With r2SCAN meta-GGA, we obtain for Tb4N2Se3 in C2/m (at 600 K) a frequency below which heat is carried in 100 nm grains (50%) of 59 cm-1 and a frequency below which heat is carried in 100 nm grains (90%) of 349 cm-1.
Calculations on CuRu2O6 in P42/mnm with r2SCAN meta-GGA yield a rms displacement along one axis at 0 K (Cu) of 0.038 Å, a rms displacement along one axis at 0 K (Ru) of 0.030 Å and a rms displacement along one axis at 0 K (O) of 0.055 Å.
With r2SCAN meta-GGA, we obtain for ordered Sn0.5Ge0.5O2 in Cmmm a percent change of axes for 1 percent of volume (a) of 0.38, a percent change of axes for 1 percent of volume (b) of 0.42 and a percent change of axes for 1 percent of volume (c) of 0.20.
With r²SCAN with spin–orbit coupling, we obtain for YCuS2 in Pnma a undoped conductivity over relaxation time (900 K) of 9e-05 ×10¹⁸ per Ω m s.
With r²SCAN with spin–orbit coupling, we obtain for Mg2HgTe3 in Cc a undoped Seebeck coefficient (900 K) of -469 μV/K.
Calculations on BaAg2HfS4 in I222 with r²SCAN and r²SCAN+rVV10 yield an electronic permittivity of 6.13, an ionic permittivity of 5.97, a refractive index of 2.48, a birefringence of 0.093, a reflectance below the gap of 0.180 and an electronic polarisability of 29.7 Å³ per formula unit.
With r²SCAN with spin–orbit coupling, we obtain for hole carriers in CsLuW2O8 in P2/c (remark: The holes are so heavy that they may hop rather than move in bands, which the calculation assumes) a Seebeck coefficient at 900 K (doping 1e+18 per cm³) of 862 μV/K, a Seebeck coefficient at 900 K (doping 1e+19 per cm³) of 664 μV/K, a Seebeck coefficient at 900 K (doping 1e+20 per cm³) of 465 μV/K and a Seebeck coefficient at 900 K (doping 1e+21 per cm³) of 267 μV/K.
With r²SCAN with spin–orbit coupling, we obtain for orthorhombic SiAs2 (remark: The undoped crystal's own electrons and holes change the coefficient by 10 μV/K or more up to 10¹⁸ per cm³ at 900 K, and the second set's often at heavier doping and lower temperature too. Those values hang on the gap, and on giving electrons and holes the same relaxation time. r2SCAN usually makes a gap too narrow. HSE06 gives these bands a gap of 1.50 eV) a undoped conductivity over relaxation time (a, 600 K) of 5.5e-05 ×10¹⁸ per Ω m s, a undoped conductivity over relaxation time (a, 900 K) of 0.0045 ×10¹⁸ per Ω m s, a undoped conductivity over relaxation time (b, 600 K) of 2.9e-05 ×10¹⁸ per Ω m s, a undoped conductivity over relaxation time (b, 900 K) of 0.0027 ×10¹⁸ per Ω m s, a undoped conductivity over relaxation time (c, 600 K) of 0.00011 ×10¹⁸ per Ω m s and a undoped conductivity over relaxation time (c, 900 K) of 0.0098 ×10¹⁸ per Ω m s.
With r2SCAN meta-GGA, we obtain for Cu4NiSi2S7 in P1 an energy above hull of 4 meV/atom, a cohesive energy of 4.14 eV/atom and a density of 4.05 g/cm³.
Calculations on SnS in P-1 (at 300 K) with r²SCAN+rVV10 yield a frequency below which heat is carried (50%) of 37 cm-1 and a frequency below which heat is carried (90%) of 179 cm-1.
Calculations on Cs2Zn3S4 in Ibam with r²SCAN+rVV10 yield a mean phonon frequency (Cs) of 63 cm-1, a mean phonon frequency (Zn) of 145 cm-1 and a mean phonon frequency (S) of 232 cm-1.
With r2SCAN meta-GGA, we obtain for Mg2NF in I41/amd (remark: without LO-TO splitting) a highest zone-center phonon frequency of 582 cm-1.
Calculations on Pd3Si in Pnma with r2SCAN meta-GGA yield an electron phonon coupling lambda of 0.17, a three lowest branches share of lambda of 18 %, a superconducting temperature of 0.00 K, a superconducting temperature anisotropic of 0.00 K, a Sommerfeld coefficient with phonon enhancement of 2.3 mJ/(K² mol of formula units) and a states of both spins at Fermi level of 0.21 per eV per atom.
Calculations on BaLaAuSe2S in Cmcm with HSE06 hybrid DFT yield an electronic permittivity of 6.70, a refractive index of 2.59, a birefringence of 0.141, a reflectance below the gap of 0.196 and an electronic polarisability of 25.4 Å³ per formula unit.
With r2SCAN meta-GGA, we obtain for Ho2CuGe4O12 in P-1 a rms displacement along one axis at 0 K (Ho) of 0.031 Å, a rms displacement along one axis at 0 K (Cu) of 0.042 Å, a rms displacement along one axis at 0 K (Ge) of 0.036 Å and a rms displacement along one axis at 0 K (O) of 0.059 Å.
With r²SCAN+rVV10, we obtain for Ba3AlS4Br in Pnma (at 600 K) a frequency below which heat is carried (50%) of 31 cm-1 and a frequency below which heat is carried (90%) of 89 cm-1.
Calculations on hole carriers in WO3 in Pm-3m with HSE06 with spin–orbit coupling yield a Seebeck coefficient at 300 K (doping 1e+18 per cm³) of 765 μV/K, a Seebeck coefficient at 300 K (doping 1e+19 per cm³) of 566 μV/K, a Seebeck coefficient at 300 K (doping 1e+20 per cm³) of 368 μV/K and a Seebeck coefficient at 300 K (doping 1e+21 per cm³) of 170 μV/K.
Calculations on RuAsP in Pmn21 with r2SCAN meta-GGA (remark: without LO-TO splitting) yield a highest zone-center phonon frequency of 449 cm-1.
Calculations on Ba6TeSe2S3 in C2/m (at 600 K) with r²SCAN+rVV10 yield a lattice thermal conductivity (a) of 1.7 W/(m K), a lattice thermal conductivity (b) of 1.7 W/(m K) and a lattice thermal conductivity (c) of 1.7 W/(m K).
With r2SCAN meta-GGA, we obtain for TiS in P63/mmc (at 600 K) (remark: metallic, and in good metals electrons carry most of the heat; by r2SCAN, their part is 14 W/(m K) at 300 K; the lattice part leaves out scattering by electrons, so may be too high) a lattice thermal conductivity (a) of 9.9 W/(m K), a lattice thermal conductivity (b) of 9.9 W/(m K) and a lattice thermal conductivity (c) of 15 W/(m K).
With r²SCAN+rVV10, we obtain for KNH2 in P21/m a mean on site force constant (K) of 41 N/m, a mean on site force constant (N) of 472 N/m and a mean on site force constant (H) of 243 N/m.
With r²SCAN+rVV10 and r²SCAN, we obtain for BaGeTe2 in C2/c a strongest infrared line of 75 cm-1, a strongest infrared line's intensity of 316 km/mol, a total infrared intensity of 792 km/mol and a highest polar longitudinal frequency of 177 cm-1.
With r2SCAN meta-GGA, we obtain for MgZrSe2 in P63/mmc an electron Frohlich coupling of 0.247, an electron polaron binding of 8.1 meV, an electron polaron mass of 0.66 m_e and a mean longitudinal polar phonon of 34 meV.
Calculations on free carriers (electrons) in AgMg2InS4 in I-42m with r²SCAN with spin–orbit coupling yield a Seebeck coefficient at 900 K (doping 1e+18 per cm³) of -460 μV/K, a Seebeck coefficient at 900 K (doping 1e+19 per cm³) of -266 μV/K and a Seebeck coefficient at 900 K (doping 1e+20 per cm³) of -104 μV/K.